Calculated properties

crystal	space group	system	method	remark	result
orthorhombic Ni5Cr3	Cmmm, No. 65	neutral Ni vacancy (V_{Ni}) (site 1 of 3), 32-atom cell	DFT (r2SCAN)	doubtful	average DOS within approximately ±0.4 eV of the Fermi level 1.000 states/eV per atom; spin polarisation near the Fermi level 37.27 %; total spin moment ms of the cell 26.64 Bohr magnetons; largest atomic spin magnetic moment 2.907 Bohr magnetons
tetragonal Bi2CuY (100) surface	P4/nmm, No. 129	9.0 Å film	DFT (LDA)	doubtful: it includes the strain energy of another functional's geometry	surface energy σ 0.9 J/m²
monoclinic ordered In0.4Ga0.6P0.4Sb0.6	Cm, No. 8	Sn on the In site (Sn_{In}) (next to 2 P and 2 Sb), 1 in 6	DFT (LDA)	doubtful: it includes the strain energy of another functional's geometry	substitution energy 0.7 eV
tetragonal AlAgRuTi	I-4m2, No. 119	neutral Ag-on-Ti antisite defect (Ag_{Ti}), 36-atom cell	r2SCAN+SOC	-	average DOS within approximately ±0.4 eV of the Fermi level 0.461 states/eV per atom
4H-elemental silver	-	-	r2SCAN+D3(BJ)	-	average DOS within approximately ±0.2 eV of the Fermi level 0.262 states/eV per atom; average Fermi velocity 14.29 10⁵ m/s
monoclinic Zn8AuMg3	Cm, No. 8	neutral Au-on-Zn antisite defect (Au_{Zn}) (site 3 of 4), 36-atom cell	DFT (r2SCAN)	-	mean outward displacement of first-shell atoms from the defect site 0.053 Å; displacement d_max of the most displaced host atom 0.164 Å
tetragonal Mn3NbTiHf	I4/mmm, No. 139	-	PET-OMat-S (machine-learned potential)	-	E_f -0.2 eV/atom
tetragonal CuTi5Sb2	I4/mcm, No. 140	Hf on the Ti site (Hf_{Ti}) (6-fold site), 10% Hf	r2SCAN+SOC	-	average DOS within approximately ±0.4 eV of the Fermi level 1.058 states/eV per atom
rhombohedral Th2S2SeH2	R-3m, No. 166	two-dimensional (2D) nanosheet, 3 layers	r2SCAN+rVV10	-	computed band gap Eg 3.0 eV
Zr2Al3	P4/m	-	PET-OMAD-S (machine-learned potential)	-	average volume per atom 18 Å3/atom
ZB indium(III) arsenide	-	W on the In site (W_{In}), 1 in 16	DFT (r2SCAN)	-	substitution energy 3.4 eV
η2-CuAl	C2/m, No. 12	Ni on the Cu site (Ni_{Cu}) (site 2 of 3), 1 in 15	DFT (PBEsol)	-	substitution energy -0.9 eV
trigonal CdPb5S6 (10-10) surface	P-3m1, No. 164	7.1 Å film	DFT (PBEsol)	-	electron affinity 4.2 eV
tetragonal Cu2SrB2O6	I4/mcm, No. 140	-	DFT (PBEsol)	not the ground state	computed energy gap between occupied and unoccupied states 0.111 eV
tetragonal SnGaAg2Se4	I-4, No. 82	neutral Ga-on-Sn antisite defect (Ga_{Sn}), 40-atom cell	DFT (r2SCAN)	-	average DOS within approximately ±0.4 eV of the Fermi level 0.254 states/eV per atom
orthorhombic MoW5Ta6	Immm, No. 71	-	PET-OMAD-S (machine-learned potential)	-	E_f -0.1 eV/atom
Sb4SiSe7S	R3m	-	hybrid DFT (HSE06)	-	onset energy of strong light absorption (abs. coeff. 10/μm) 2.075 eV; reflectivity at 589 nm 35.94 %; 589 nm refractive index 3.926; optical extinction coefficient at a wavelength of 589 nm 0.502; 193 nm refractive index 1.508; optical extinction coefficient at a wavelength of 193 nm 2.218
Pb4Ge2TeSe5	C2/m	-	DFT (r2SCAN)	doubtful: this method may have relaxed the cell to another structure than the given one	average volume per atom 28 Å3/atom
orthorhombic bismuth chromite (BiCrO3)	Pnma, No. 62	Si on the Bi site (Si_{Bi}), 1 in 8	hybrid DFT (HSE06)	not the ground state	unit-cell edge length a 5.465 Å; b-axis lattice constant 7.708 Å; cell length c 5.412 Å; average distance from the impurity site to the 8 nearest atoms 2.319 Å; per-atom volume change ΔV/V0 -1.470 %
monoclinic RhLaSi2	C2/c, No. 15	-	vdW-DF2	-	average DOS within approximately ±0.4 eV of the Fermi level 0.552 states/eV per atom
cubic SnPdTi6	Pm-3, No. 200	-	r2SCAN+D3(BJ)-ATM+SOC	-	average DOS within approximately ±0.4 eV of the Fermi level 1.117 states/eV per atom
rhombohedral Ga4Pt2RhBa	R-3m, No. 166	Cu on the Rh site (Cu_{Rh}), 1 in 4	BEEF-vdW	-	substitution energy 0.9 eV
hexagonal PtYP	P-6m2, No. 187	-	DFT (r2SCAN)	-	average volume per atom 19 Å3/atom
RuCuAl2	Fm-3m	(110) surface, 4.2 Å film	vdW-DF-C09	-	vacuum work function 4.4 eV